First-principles data

When Ir on Al's site in wurtzite AlN (P63mc) is calculated with r²SCAN, the nearest-neighbour Ir–N distance, charge state +2 is 1.93 Å, the off-center displacement of Ir (charge state +2) is 0.18 Å, the nearest-neighbour Ir–N distance, charge state +1 is 2.00 Å, the off-center displacement of Ir (charge state +1) is 0.21 Å, the nearest-neighbour Ir–N distance, charge state 0 is 2.08 Å and the off-center displacement of Ir (charge state 0) is 0.15 Å.

When a substitutional iridium impurity at the silicon site in α-N4Si3 (P31c) (Wyckoff 6c, CN = 4 (N), d_avg = 1.74 Å) is calculated with DD-RSH-CAM, the nearest-neighbour Ir–N distance, charge state -4 is 2.02 Å, the off-center displacement of Ir (charge state -4) is 0.71 Å, the nearest-neighbour Ir–N distance, charge state -5 is 2.00 Å and the off-center displacement of Ir (charge state -5) is 0.89 Å.